Compound & Case & Method & Remark & Result \\
\hline
non-crystalline In$_{2}$O$_{3}$ & In atom (neighbours O at 2.08, 2.08, 2.12, 2.18 and 2.18 Å; nearest metal In at 3.24 Å; 2.55 Å from the defect) at interstitial H (charge +1; as a hydroxyl; nearest metals In at 2.5 Å, In at 2.6 Å, In at 2.7 Å, In at 2.8 Å and In at 3.0 Å) & HSE06 on r²SCAN geometries & such values missed their lab check, which had only other elements; a learned potential made the glass & quadrupole coupling C_Q of ¹¹⁵In -211 MHz; field-gradient asymmetry η 0.80 \\
amorphous In-Zn mixed oxide with a molar In-to-Zn ratio of 2:1 & In atom (bonded to 5 O; to 6 O without the defect; 2.06 Å from the defect) at an O vacancy (charge 0; the missing O was bonded to 3 In; nearest metals In at 1.6 Å, In at 2.0 Å, In at 2.1 Å, Zn at 3.6 Å and Zn at 3.6 Å) & LAK on r²SCAN geometries & such values missed their lab check, which had only other elements; a learned potential made the glass & quadrupole coupling C_Q of ¹¹⁵In -185 MHz \\
amorphous indium gallium zinc oxide with an atomic ratio of In:Ga:Zn = 3:1:1 & In atom (neighbours O at 2.07, 2.07, 2.11, 2.19 and 2.22 Å; nearest metal Zn at 3.06 Å; 2.64 Å from the defect) at interstitial H (charge +1; as a hydroxyl; nearest metals In at 2.6 Å, Ga at 2.7 Å, In at 2.7 Å, In at 2.8 Å and In at 2.8 Å) & LAK on r²SCAN geometries & such values missed their lab check, which had only other elements; a learned potential made the glass & quadrupole coupling C_Q of ¹¹⁵In -178 MHz; field-gradient asymmetry η 0.22 \\